crystal; system; theory; remark; (+2/+1) charge transition level above the Si VBM [eV]
an O vacancy near the interface of SiO2 on Si(110); 2.4 Å into the amorphous SiO2 from interface 1, at a site bonded to 2 Si; DFT-r2SCAN; "one site in one model; a metastable level in HSE06; not converged with the cell's size; the same calculation in HSE06 missed its lab check"; 0.09